Calculated properties

Calculations on hexagonal CaHMgP (P6$_{3}$mc, hexagonal) with MACE-MPA-0 (machine-learned potential) yield a volume of 18.5 Å³/atom.
With DFT-HSE06, we obtain for tetragonal Lu$_{4}$S$_{2}$SiSn (I$\bar{4}$m2, tetragonal) a volume of 23.2 Å³/atom.